First-principles data

According to HSE06 on r2SCAN geometries, an In atom (neighbours O at 2.06, 2.08, 2.15, 2.18 and 2.40 Å; nearest metal Zn at 3.03 Å; 3.04 Å from the defect) at interstitial H (charge 0; as H on metal; nearest metals Zn at 2.2 Å, In at 2.5 Å, In at 2.6 Å, In at 2.9 Å and Zn at 3.0 Å) in amorphous indium-zinc oxide (1:2 In:Zn) (remark: a learned potential made the glass; the structure isn't a minimum in HSE06; this method's Ga and In couplings were 30 to 70% too small in two measured radicals; the isotropic part lacks core polarization; this form is never the stable one in HSE06) has an isotropic ¹¹⁵In hyperfine coupling of -35.4 MHz, a principal ¹¹⁵In hyperfine value (smallest in size) of -34.5 MHz, a principal ¹¹⁵In hyperfine value (middle in size) of -35.1 MHz and a principal ¹¹⁵In hyperfine value (largest in size) of -36.6 MHz.
At the RPBE on r2SCAN+rVV10 geometries level, free-standing monolayer 1H-MoS2 with three empty S columns encircling one ring and one adsorbed Ir atom (remark: the same calculation in r2SCAN+rVV10 missed its lab check; may not be converged) shows an energy relative to the free atom (at the transition state for passing through) of -5.26 eV and an energy relative to an adatom on the pristine sheet (at the transition state for passing through) of -2.82 eV.
At the HSE06 on r2SCAN geometries level, an O atom (bonded to 3 In and 1 Zn; 3.52 Å from the defect) at an O vacancy holding two H (charge +2; as one H on metal and a hydroxyl; the missing O was bonded to 4 In; nearest metals In at 2.0 Å, In at 2.1 Å, In at 2.4 Å, In at 2.6 Å and In at 3.5 Å) in amorphous indium-zinc oxide (1:1 In:Zn) (remark: such values missed their lab check; a learned potential made the glass) shows a quadrupole coupling C_Q of ¹⁷O of 2.88 MHz.
At the r2SCAN+rVV10 level, the reaction Ru(dmbd)(CO)3 → Ru(CO)3* + dmbd* (Ru(dmbd)(CO)3 = tricarbonyl(2,3-dimethylbutadiene)ruthenium) on TiN (100), bare (1.16 nm² periodic slab model) (remark: this method missed its lab check on barriers; from a constrained structure, not a true saddle) shows an activation barrier (from the adsorbed state) of 0.73 eV and a transition-state energy (relative to the separated reactants) of -1.06 eV.
According to r2SCAN+rVV10, the reaction Si-N + H2 → Si-H + H-N of one molecule with one Si-N bond in amorphous SiBCN network in which 8% of the atoms are hydrogen (simulation cell Si28B24N54C8H10) (at one 1.86 Å bond picked for a low transition state, with the attacked Si bonded to 3 N and 1 C, and the leaving N to 3 Si at angles of 107° and 119° to the bond, at the transition state) (remark: the glass is a bond-switching model) has an imaginary wavenumber with the rest of the glass held still of 1357 cm-1, a distance from the attacked Si to the leaving N of 2.00 Å, a distance from the attacked Si to the molecule's attacking H of 1.81 Å, a distance from the molecule's attacking H to the transferred H of 1.03 Å and a distance from the leaving N to the transferred H of 1.33 Å.
At the a mean-field microkinetic model on rev-vdW-DF2 (worse than guessing on published processes) level, thermal ALD of MoSi2 on Si-terminated tetragonal MoSi2(112) using Mo(CO)6 and then Si2H6 (doses: 10 Pa for 2 s then 100 Pa for 10 s, with 5 s purges) (remark: this model missed its lab check; the model has no sink for the precursor's carbon, so any that stays limits growth; saturation is unsure, as dense layers rebuild the surface; no growth of MoSi2; that may be false, as this functional puts deposition too far uphill) shows a net Mo growth per cycle (100 °C) of 0.00 atoms/nm², a net Si growth per cycle (100 °C) of 0.00 atoms/nm², a net Mo growth per cycle (200 °C) of 0.00 atoms/nm², a net Si growth per cycle (200 °C) of 0.00 atoms/nm², a net Mo growth per cycle (300 °C) of 0.00 atoms/nm² and a net Si growth per cycle (300 °C) of 0.0084 atoms/nm².
According to HISS + transition-state theory with a kT/h prefactor, a Si dangling bond (backed by two Si and one O) near the interface of SiO2 on Si(001) (1.2 Å into the Si from interface 1, total charge -1, reaction: Si-H → bare Si + H in a nearby bond) (remark: one path at one site in one model; a carrier stays in the bands, so the reacting atoms have another charge; the same calculation in HSE06 missed its lab check) has a log10 of the zero-point-corrected forward rate per second (at 125 °C) of -26.4, a log10 of the zero-point-corrected forward rate per second (at 400 °C) of -10.1, a log10 of the zero-point-corrected reverse rate per second (at 125 °C) of 5.9 and a log10 of the zero-point-corrected reverse rate per second (at 400 °C) of 9.0.
According to optB88-vdW//rev-vdW-DF2, the surface reaction HCHO_ads → HCO_ads + H_ads on RhAl(110), Al/Rh termination (remark: not checked against measurements) has a reaction energy (each species adsorbed separately) of -0.16 eV.